Computed values

## In-Ga-Zn oxide (amorphous, 1:3:2 metal atomic ratio), O atom (bonded to 1 Ga and 2 Zn at 1.80 to 1.98 Å), quenched, defect-free, sample ID 8
HSE06 on r²SCAN geometries results
remark: such values missed their lab check; a learned potential made the glass
nuclear quadrupole coupling constant C_Q of ¹⁷O: 4.65 MHz

## In-Ga-Zn oxide (amorphous, 1:4:1 metal atomic ratio), O atom (bonded to 1 In, 2 Ga and 1 Zn; 3.85 Å from the defect) at interstitial H (charge +1; as a hydroxyl; nearest metals Ga at 2.4 Å, Ga at 2.4 Å, Ga at 2.7 Å, In at 3.1 Å and Ga at 3.1 Å)
LAK on r²SCAN geometries results
remark: such values missed their lab check; a learned potential made the glass
nuclear quadrupole coupling constant C_Q of ¹⁷O: 1.84 MHz

## amorphous Ga-Zn oxide (Ga:Zn = 1:2), O atom (bonded to 1 Ga and 3 Zn; 3.09 Å from the defect) at interstitial H (charge -1; as H on metal; nearest metals Zn at 1.6 Å, Zn at 1.6 Å, Ga at 3.0 Å, Zn at 3.5 Å and Zn at 3.6 Å)
HSE06 on r²SCAN geometries results
remark: such values missed their lab check; a learned potential made the glass; usually not the lowest form at this charge; includes a lasting rearrangement of the glass
nuclear quadrupole coupling constant C_Q of ¹⁷O: -2.72 MHz

## In2O3 with an amorphous structure, O atom (bonded to 3 In at 2.06 to 2.22 Å), quenched, defect-free, sample ID 7
HSE06 on r²SCAN geometries results
remark: such values missed their lab check; a learned potential made the glass
nuclear quadrupole coupling constant C_Q of ¹⁷O: -1.63 MHz

## In-Ga-Zn oxide (amorphous, 2:1:3 metal atomic ratio), O atom (bonded to 1 Ga and 3 Zn; 3.01 Å from the defect) at an O vacancy holding one H (charge +1; as H on metal; the missing O was bonded to 2 In, 1 Ga and 1 Zn; nearest metals Ga at 1.7 Å, In at 2.2 Å, In at 2.5 Å, Zn at 2.5 Å and Ga at 3.2 Å)
HSE06 on r²SCAN geometries results
remark: such values missed their lab check; a learned potential made the glass
nuclear quadrupole coupling constant C_Q of ¹⁷O: -3.54 MHz

## In-Ga-Zn oxide (amorphous, 1:1:2 metal atomic ratio), O atom (bonded to 3 In and 1 Zn; 2.78 Å from the defect) at an O vacancy (charge +2; the missing O was bonded to 2 In and 2 Zn; nearest metals Zn at 2.3 Å, In at 2.3 Å, In at 2.3 Å, Zn at 2.8 Å and Zn at 3.2 Å)
LAK on r²SCAN geometries results
remark: such values missed their lab check; a learned potential made the glass
nuclear quadrupole coupling constant C_Q of ¹⁷O: 0.75 MHz

## indium gallium oxide (amorphous, 1 In per 2 Ga), O atom (bonded to 1 In and 2 Ga at 1.86 to 2.20 Å), quenched, defect-free, sample ID 8
r²SCAN results
remark: such values missed their lab check; a learned potential made the glass
nuclear quadrupole coupling constant C_Q of ¹⁷O: 2.89 MHz
EFG asymmetry parameter η: 0.80

## In-Ga-Zn oxide (amorphous, 3:2:1 metal atomic ratio), O atom (bonded to 2 In and 1 Zn; to 2 In and 2 Zn without the defect; 2.53 Å from the defect) at an O vacancy holding one H (charge +1; as H on metal; the missing O was bonded to 1 In, 1 Ga and 2 Zn; nearest metals Ga at 1.9 Å, Zn at 2.3 Å, In at 2.5 Å, Zn at 2.6 Å and Ga at 3.2 Å)
HSE06 on r²SCAN geometries results
remark: such values missed their lab check; a learned potential made the glass; includes a lasting rearrangement of the glass
nuclear quadrupole coupling constant C_Q of ¹⁷O: 5.32 MHz